| Crystal | Symmetry | System | Theory | Remark | Result |
|---|---|---|---|---|---|
| rutile TiO2 with 1 Sn for Ti in 8 formula units | - | (110) film clamped to the lattice of SnO2, space group Cm, the ideal rutile cell's axes a ≤ b | DFT (PBEsol) | not checked against measurements; undoped rutile TiO2 comes out much too soft; includes local shifts around the defects | average a-axis polar displacement of titanium atoms 0.054 Å; average Ti polar off-centering along b 0.054 Å; average c-axis polar displacement of titanium atoms 0.146 Å |
| reaction (MeCp)* → cyclo[C(CH2)CHCHCHCH]* + H* on Ir(111) | - | - | harmonic transition-state theory on rev-vdW-DF2 | this method missed its lab check on barriers | decadic logarithm of the forward rate coefficient in s⁻¹ at 200 °C 9.1; decadic logarithm of the forward rate coefficient in s⁻¹ at 300 °C 9.9; decadic logarithm of the forward rate coefficient in s⁻¹ at 400 °C 10.4; log10 of the reverse rate coefficient in s⁻¹ per surface site at 300 °C, for unit coverages of the reacting species 4.6 |
| reaction Ru(Me-amd)2(CO)2* + O* → Ru(Me-amd)2(CO)* + CO2* on Ru(0001) | - | Me-amd: N,N'-dimethylacetamidinate | optB88-vdW//rev-vdW-DF2 | the same calculation in rev-vdW-DF2 missed its lab check; only an estimate, as no saddle converged | activation barrier with respect to the separately adsorbed reactants 1.11 eV |
| cubic nickel monoaluminide | Pm3̄m | [001](110) slip, 2% in-plane biaxial compression | r2SCAN meta-GGA | not checked against measurements | unstable stacking energy, atoms relaxed laterally as well as along the fault normal 816 mJ/m²; normalized displacement at the GSFE curve maximum, with sideways relaxation also allowed 0.7 |
| the reaction TiI4* + SiH3* → TiI3* + SiH3I* on Si-terminated TiSi(210) (axes b < c < a) | - | - | harmonic transition-state theory on r²SCAN+rVV10//rev-vdW-DF2 | the same calculation in rev-vdW-DF2 missed its lab check on barriers; close to its periodic image, so may depend on the cell's size | log10(kf/s⁻¹) at 200 °C, per site at unit coverages 7.5; log10(kf/s⁻¹) at 300 °C, per site at unit coverages 8.5; log10(kf/s⁻¹) at 400 °C, per site at unit coverages 9.1; log10 of the reverse rate coefficient in s⁻¹ per surface site at 300 °C, for unit coverages of the reacting species 7.0 |
| the N-terminated rock-salt TiN(111) / CsCl-type RuAl(110) junction | - | listed from the bottom up, matched at 10:6 surface cells, strained by up to 1.2%, each crystal's close-packed rows turned from the last one's by 19° | DFT (PBEsol) | the same calculation in r2SCAN missed its lab check; an idealized interface | W_adh for TiN (bottom)/RuAl (top) 3.33 J/m^2 |
| β-Ga2O3 | C2/m | C on O's site next to N on O's site, charge -1, at a 3-fold site of O, C1 but nearly Cs symmetry, local vibrational mode: the highest of 2 | r2SCAN meta-GGA | its lab check passed, but had no case like this; may lie within the host's longitudinal optical band | ν_harm(¹⁵N) − ν_harm(¹⁴N) for isotopic substitution of the defect N -3.5 cm-1 |
| amorphous HfO₂ surface with an OH density of 6.7 nm⁻² | - | reaction [C4H9O3P]H* + MoO2Cl2 → [C4H9O3P]MoOCl2(OH)* at a full inhibitor layer of butylphosphonic acid (bound by BuPO3H2 + OH* → PC4H10O3* + H2O; 3.3 per nm²), less one molecule per cell,, 1.19 nm² slab cell, gas phase at 10 Pa | transition-state theory on rev-vdW-DF2//r²SCAN+rVV10 | not checked against measurements; one patch of a glass that a learned potential made; with estimated vibrations | log k (base 10, k in s⁻¹) for the surface reaction from the adsorbed state at 400 °C 3.3 |
| gaseous SiCl2Br2⁺ | - | doublet, cation of: dibromodichlorosilane | ωB97X-D3(BJ) | - | zero-point vibrational energy (ZPVE) 0.173 eV; lowest vibrational frequency in the harmonic approximation 96 cm-1; ω_max (harmonic) 724 cm-1 |
| reaction CoCl₂(OH₂)(g) → CoCl(OH₂)(g) + Cl(g) | - | - | r²SCAN-D4//ωB97X-D3(BJ) | not checked against measurements | bond dissociation energy (BDE) at 0 K 3.78 eV |
| cubic gold | Fm3̄m | substitutional Fe solute on the Au site at a coherent (111) twin boundary | r2SCAN meta-GGA | this method missed its lab check; an electronic state is unsure | change in fault energy per 1% of sites, estimated for a dilute random solid solution 0.8 mJ/m² |
| amorphous gallium zinc oxide with an atomic Ga:Zn ratio of 5:1 | - | O atom (bonded to 3 Ga; 2.89 Å from the defect) at an O vacancy holding two H (charge +2; as one H on metal and a hydroxyl; the missing O was bonded to 3 Ga; nearest metals Ga at 1.8 Å, Ga at 1.9 Å, Ga at 2.2 Å, Ga at 3.4 Å and Ga at 3.7 Å) | r2SCAN meta-GGA | not checked against measurements; a learned potential made the glass; without the cell's charged background, about 0.2 eV higher per unit of positive charge; with the core hole its sign may differ | initial-state O 1s core-level shift (CLS) from the mean O binding energy in the defect-free film 0.29 eV; O 1s binding energy shift in the initial-state approximation, relative to the same atom without the defect 0.27 eV |
| pair of neutral Te and La atoms in vacuum | - | lowest potential curve found, separated-atom asymptote set to zero | scalar-relativistic r²SCAN | not checked against measurements | pair potential V(r) at r = 0.8 Å 784.0 eV; pair potential V(r) at r = 0.9 Å 502.1 eV; pair potential V(r) at r = 1 Å 327.7 eV; pair potential V(r) at r = 1.1 Å 221.0 eV |
| isolated slab with 6 metal-atom layers built from bulk ferroelectric Pca21 Hf₀.₅Zr₀.₅O₂ in the (101) orientation | - | polar axis along c, alternating Hf and Zr planes, clean surfaces | r²SCAN+rVV10 | this method missed its lab check | cation interlayer relaxation Δd_1,2 vs. bulk (counted from the P+ surface) -5.3 %; cation interlayer relaxation Δd_2,3 vs. bulk (counted from the P+ surface) 4.9 %; cation interlayer relaxation Δd_3,4 vs. bulk (counted from the P+ surface) 9.1 %; cation interlayer relaxation Δd_4,5 vs. bulk (counted from the P+ surface) 5.7 %; cation interlayer relaxation Δd_5,6 vs. bulk (counted from the P+ surface) -10.7 % |
| pair of neutral N and Ca atoms in vacuum | - | lowest potential curve found, separated-atom asymptote set to zero | scalar-relativistic CCSD(T) | not checked against measurements | pair potential V(r) at r = 0.1 Å 10343.9 eV; pair potential V(r) at r = 0.125 Å 7268.1 eV; pair potential V(r) at r = 0.15 Å 5367.6 eV; pair potential V(r) at r = 0.2 Å 3178.2 eV; pair potential V(r) at r = 0.25 Å 2003.2 eV; pair potential V(r) at r = 0.3 Å 1327.7 eV |
| Re on Ta's site in amorphous Ru50Ta50 | - | mean over sites | r2SCAN meta-GGA | a learned potential made the glass | QTAIM charge of Re -0.41 e; volume enclosed by the zero-flux surfaces around Re 18.1 Å3; Re magmom 0.0 μ_B; d_min(Re–X), X = any neighbouring atom 2.59 Å |